Computed values

PtCa2O4 (Pbam, no. 55), (100) face, d_slab = 8.6 Å; HSE06; calculated E_g (direct): 1.556 eV
Ta8Nb (I4/mmm, no. 139); BEEF-vdW; V/N: 18 Å^3/atom
MnGeCl4 (C2/m, no. 12), 2D form, 1 monolayer; LDA; VBM depth below vacuum: 6.5 eV
Al3Fe4B2 (P4/mmm, no. 123), Zn_Al defect (next to 2 Al, 4 B and 8 Fe), 1 out of 12; r²SCAN; substitution energy E_sub: 1.6 eV
Mo8Ta (I4/mmm, no. 139), (110) face, d_slab = 13.3 Å; HISS; electronic DOS in a window of about ±0.2 eV centered on the Fermi energy: 0.485 states/eV per atom
Ni6Pd (R-3m, no. 166), (11-20) face, d_slab = 3.8 Å; MACE-MPA-0 (machine-learned potential); surface energy: 2.1 J/m2
Ga3In3S2Te4 (Cm, no. 8), 2D form, 1 monolayer; LDA; calculated electronic band gap: 1.2 eV
Sn5Ge4Si (C2), Al substituting for Sn (site 4 of 5), 1 in 15; GGA-PBEsol (remark: doubtful: it relaxed to a cell whose proportions differ from the given one's by over 8%); electronic DOS in a window of about ±0.4 eV centered on the Fermi energy: 0.157 states/eV per atom